{"compound": "tetragonal PdIrGeSi", "space_group": "P4mm, no. 99", "method": "vdW-DF2", "calculated bandgap energy [eV]": 0.00}
{"compound": "tetragonal Y4Se3OF4", "space_group": "I4mm, no. 107", "method": "DFT-HSE06", "calculated bandgap energy [eV]": 2.66}